DFT results

Compound & Case & Theory & Remark & Result \\
\hline
a bilayer of α-In2Se3-type Al2Te3 (fourfold side down) in AbBcA AcCbA stacking & sites lettered from the bottom, anions in capitals & optB86b-vdW & not checked against measurements; rough, as the gap is nearly or fully closed; sensitive to the choice of valence shells & energy relative to AbBcA BaAcB stacking 94.56 meV per unit cell; interlayer distance between facing atomic planes 4.186 Å \\
a bilayer of α-In2Se3-type In2Te3 (fourfold side down) midway between AbBcA BaAcB and AbBcA CbBaC stacking & sites lettered from the bottom, anions in capitals & HSE06-D3(BJ) on r2SCAN+rVV10 geometries & not checked against measurements; a layer's own planes slip at some shifts, so it may keep its form only by symmetry; sensitive to the layer spacing, which this method didn't relax & energy relative to AbBcA BaAcB stacking 40.23 meV per unit cell \\